With r²SCAN+rVV10, we obtain for Br2 Mo1 N2 Nb1 in P-6m2 a DOS near E_F (about ±0.2 eV) of 0.781 states/eV per atom.

Calculations on Cd1 Mg1 S1 Se1 in R3m (+2.4% [0001] uniaxial strain) with HSE06@PBE yield a theoretical minimum direct band gap of 2.536 eV.

With MACE-MPA-0 (machine-learned potential), we obtain for As3 Fe4 Li4 P1 in Amm2 a Hill shear modulus of 36.87 GPa and a VRH Young's modulus of 93.91 GPa.

Calculations on a freestanding sheet of Br1 Hf1 N1 with DFT (PBEsol) yield an electron affinity (EA) of 4.07 eV.